Formula; Symmetry; System; Theory; Remark; Result
SiO2 on the (0001) and (000-1) surfaces of 4H-SiC; -; "added S atom (bonded to 1 H at 1.34 Å and 2 Si at 2.27 to 2.42 Å; 1.3 Å into the amorphous SiO2 from the interface at the Si face (0001) of 4H-SiC) at a Si dangling bond (backed by three C) with added SH (charge 0; 0.8 Å into the amorphous SiO2 from the interface at the Si face (0001) of 4H-SiC) in a stack"; HSE; one small model of the interface; net charge on S from ground-state IAO population analysis -0.13 e
HfO2:Be (Pca2₁, 3.12% cation-site substitution, 1.56% of O sites vacant for charge balance); -; on a (111) polar-phase template at +2% epitaxial strain, in its own energetically favored orientation, one Hf31BeO63 quasirandom configuration; GGA-PBEsol; not checked against measurements; total energy relative to the ferroelectric orthorhombic (Pca2_1) film 0.0 meV per formula unit
alpha-GaN; -; Ca–Mn defect pair (Ca_Ga–Mn_Ga), charge +1, spin 1, about Cs symmetry, nucleus: Ga with 4 N at 1.88 to 2.08 Å, 3.31 Å from the atom with the most spin, mean of 2 alike; r²SCAN on HSE06 geometries; "the isotropic part lacks core polarization; in a test radical the isotropic part was over 25% off the all-electron value"; "A_iso(⁶⁹Ga) 24.8 MHz; b(⁶⁹Ga) (axial hf term, A∥ = a + 2b) 1.58 MHz"
the gas-phase addition Mo((CH3)3CN)2Cl2 + H2O → Mo((CH3)3CNH)((CH3)3CN)(OH)Cl2; -; -; PW6B95-D3(BJ)//ωB97X-D3(BJ); not checked against measurements; 298 K reaction enthalpy -40.4 kJ/mol
hydroxylated α-Al2O3(0001), with 15.3 bridging OH per nm²; -; reaction O-H* + Sn(tBu)(NMe2)3 → O-Sn(tBu)(NMe2)2* + HNMe2 (first ligand exchange), 1.37 nm² cell; r²SCAN+rVV10; "this method missed its lab check on barriers; a lower path may exist; includes a rearrangement after desorption"; overall barrier height including desorption, max(Ej − Ei) over all states i and later states j 0.90 eV
gaseous La(OEt)3; -; name: triethoxolanthanum; binary-encounter-Bethe (BEB) theory on G0W0 levels//ωB97X-D3(BJ); not checked against measurements; "total electron-impact ionization cross section at 70 eV 30.2 Å²; total electron-impact ionization cross section at 100 eV 29.6 Å²; total electron-impact ionization cross section at 200 eV 23.7 Å²; total electron-impact ionization cross section at 500 eV 14.0 Å²; total electron-impact ionization cross section at 1000 eV 8.52 Å²"
ordered Mg0.5Zn0.5O; Pmc21; Pd atom occupying a Mg lattice site, alloy with an ordered atomic arrangement; DD-RSH-CAM; -; "0–0 transition energy for electron capture starting from charge state +1 3.11 eV; Franck–Condon relaxation energy on electron trapping by the +1 charge state 1.00 eV; mean energy of the phonons coupled to electron capture by a center of charge +1 72 meV; Huang–Rhys factor S (lower bound, electron capture, q = +1) 13.8; classical electron capture barrier for charge state +1 1.12 eV; free-to-bound emission peak (radiative electron capture, initial q = +1) 2.11 eV"
single silver adatom at an A-type step, with its square microfacet, on Hf(0001); -; -; transition-state theory on PBEsol; the same calculation in r2SCAN+rVV10 missed its lab check on barriers; "hop frequency per pathway along the bottom of the step at 25 °C 1.1e+07 s⁻¹; hop frequency per pathway along the bottom of the step at 100 °C 1.3e+08 s⁻¹; hop frequency per pathway along the bottom of the step at 250 °C 2.1e+09 s⁻¹; hop frequency per pathway along the bottom of the step at 400 °C 9.7e+09 s⁻¹"
the aqueous cleavage of the W-O bond of WO2(OH)-OWO2OH (a cluster model of WO3) by H2SO4; -; 3 further explicit waters, etchant at 1 mol/L, its parts already together, a path on which the metal first binds the new group; ωB97M-V/C-PCM//B3LYP-D4; "this method missed its lab check; includes the metal's uptake of water; the metal may hold too few waters; forms with a further bridge, which can be much lower, were left out"; free energy of the product complex with respect to the isolated reactants at 25 °C -49.9 kJ/mol
an intermediate of the gas-phase protolysis Mo(CH2CHCH2)4 + HI → Mo(CH2CHCH2)3I + CH3CHCH2; -; singlet, whose only reacting bonds are the old Mo-C and the new H-C; ωB97X-D3(BJ); -; "scissile Mo–C bond distance 2.32 Å; Mo-C Mayer bond order (bond broken by the reaction) 1.29; scissile H–I bond distance 2.84 Å; H-I Mayer bond order (bond broken by the reaction) 0.13; molybdenum–iodine distance for the bond that the reaction forms 4.66 Å; MBO(Mo–I) for the bond formed during the reaction 0.04"
aqueous oxidation of the Ge-Ge bond of GeH3-GeH3 (a cluster model of germanium) by ClO⁻; -; 3 additional explicit water molecules, 1 M etchant, single-step oxidation; r²SCAN-D4/SMD//B3LYP-D4; "this method missed its lab check; only the oxidant's O transfer was searched, and its Cl transfer may be much faster; ωB97M-V's barriers for Ge and SiGe are far above those from measured etch rates"; "overall free-energy barrier ΔG‡ (25 °C, largest climb from the reactants or any earlier minimum) 86.8 kJ/mol; log10 of the pseudo-first-order Eyring rate constant per bond in s⁻¹ at 25 °C and 1 mol/L etchant -2.4"
monoclinic ZrO2; P21/c; Pd on Zr's site, charge -1, spin 1/2, about C1 symmetry, nucleus: O with 1 Pd at 1.97 Å and 2 Zr at 2.06 to 2.09 Å, 1.97 Å from the atom with the most spin; HSE; -; p-projected spin magnetization within the atom's PAW sphere 0.013 electrons
the reaction CHNH* → CH* + NH* on Al/Cu-terminated θ-CuAl2(101); -; -; harmonic transition-state theory on rev-vdW-DF2; this method missed its lab check on barriers; "log10(kf/s⁻¹) at 200 °C -0.2; log10(kf/s⁻¹) at 300 °C 2.1; log10(kf/s⁻¹) at 400 °C 3.8; common logarithm of the rate constant of the back reaction in s⁻¹ per site, at 300 °C and unit coverages -2.1"
AlN; P63mc; ordered B-for-Al substitution (1 per 4 Al sites), Al3BN4 on the wurtzite lattice, uncharged Cm cell, B filling entire (0001) planes, pure shear on (10-10) toward [-12-10], all other stresses held at zero; r²SCAN; "the cell distorts with no load, and only one orientation of that was followed; B has broken a bond, so the cell is no longer wurtzite"; "Al-N bond length (most elongated bond of this type) under a shear strain of 17.5% 1.896 Å; Al-N bond length (most elongated bond of this type) under a shear strain of 21% 1.902 Å; Al-N bond length (most elongated bond of this type) under a shear strain of 22.8% 1.905 Å; Al-N bond length (most elongated bond of this type) under a shear strain of 24.5% 1.907 Å"
perovskite BaTiO3 with 1 Mg_Ti and 1 W_Ti substitutions in 8 formula units; -; lowest-energy config. found, stress = 0, SG Cm, pseudocubic a ≤ b ≤ c; DFT-LDA; not checked against measurements; "lattice parameter a 3.959 Å; b lattice parameter 3.959 Å; lattice constant c 3.972 Å; V/f.u. 62.27 Å3; average inter-octahedral bond angle at the shared anions 175.9 degrees"
wurtzite ZnO; P63mc; Mo on Zn's site, net spin 0 μB at charge +4 and 1 μB at charge +3; r²SCAN; "an unsure charge correction; one charge would lose its carrier to a band; such energies were too low in their lab check"; "Eem for electron capture at q = +4 (vertical, if radiative) 0.57 eV; vertical photoionization energy for hole emission from charge state +4 0.68 eV"